At the r2SCAN on rescaled RPBE geometries level, the bound vacancy–chlorine pair in Fe (space group Im-3m, No. 229) (ferromagnetic state) (remark: not checked against measurements; the small cell strains the interstitial, raising its energy; this functional tends to overestimate metals' moments) shows a log10 of the vacancy concentration per host atom required to trap 50% of the Cl at 100 °C of -59.5, a log10 of the vacancy concentration per host atom required to trap 50% of the Cl at 400 °C of -33.8 and a log10 of the vacancy concentration per host atom required to trap 50% of the Cl at 800 °C of -21.9.